{"formula": "AgF4OV", "sg": "P2_1/c", "xc": "BSE on r²SCAN", "linear dichroism at the O 1s absorption edge [Mb]": 3.75, "E_CBM − E_peak for the first O K-edge XANES peak (BSE) [eV]": 3.3}
{"formula": "sodium aurate", "sg": "Cmcm", "xc": "BSE on r²SCAN", "linear dichroism at the O 1s absorption edge [Mb]": 5.48, "E_CBM − E_peak for the first O K-edge XANES peak (BSE) [eV]": 1.8}